{"formula": "interstitial oxygen close to the interface between Al₂O₃ and Al₀.₂₅Ga₀.₇₅N(0001)", "case": "5.4 Å into the Al0.25Ga0.75N from interface 2, the N face, (000-1), of Al0.25Ga0.75N against Al2O3, bonded to 2 Al + 2 Ga at charge +2, bonded to 2 Al + 1 N at charge 0", "xc": "hybrid DFT (HSE06)", "remark": "one site in one model; a metastable level; includes a wider rearrangement of the stack; the defect moves or rebonds away from this site; this method missed its lab check", "Et − Ev (+2/+1), Al₀.₂₅Ga₀.₇₅N [eV]": 1.48, "CTL (+2/+1) depth below the Al₀.₂₅Ga₀.₇₅N CBM [eV]": 2.24, "Fermi level above the amorphous Al₂O₃ VBM at which charge states +2 and +1 have equal formation energy [eV]": 2.53, "(+2/+1) charge transition level below the CBM of amorphous Al₂O₃ [eV]": 2.91, "Et − Ev (+1/0), Al₀.₂₅Ga₀.₇₅N [eV]": 1.28, "CTL (+1/0) depth below the Al₀.₂₅Ga₀.₇₅N CBM [eV]": 2.44}
{"formula": "Ga_Si near the SiO₂/Al₀.₂₅Ga₀.₇₅N heterointerface on the polar faces", "case": "SiO₂/Al₀.₂₅Ga₀.₇₅N interface #2 (N-polar, (0001̄)), 2.0 Å on the amorphous SiO₂ side, bonded to 1N+3O", "xc": "HISS", "remark": "one site in one model; not converged with the cell's size; a broken-symmetry spin state; the same calculation in HSE06 missed its lab check", "Et − Ev (+1/0), Al₀.₂₅Ga₀.₇₅N [eV]": 0.29}
{"formula": "Ga vacancy near the Si₃N₄ interface on both polar faces of Al₀.₂₅Ga₀.₇₅N", "case": "3.9 Å into Al₀.₂₅Ga₀.₇₅N from interface 2, N-polarity (0001̄) face of Al₀.₂₅Ga₀.₇₅N touching Si₃N₄, 4 bonds to N", "xc": "TASK", "remark": "one site in one model; a nearby site is lower; a lower state of another sort isn't counted; the defect moves or rebonds away from this site; the same calculation in HSE06 missed its lab check", "Et − Ev (-1/-2), Al₀.₂₅Ga₀.₇₅N [eV]": 1.40}